DFT results

[DFT-HSE06] ordered AlSb0.125As0.875 in F-43m, point defect Ru(i), atomically ordered alloy: Ru–Al nearest-neighbour bond length for charge +2 = 2.60 Å, Ru–Al nearest-neighbour bond length for charge +1 = 2.57 Å, Ru–Al nearest-neighbour bond length for charge 0 = 2.53 Å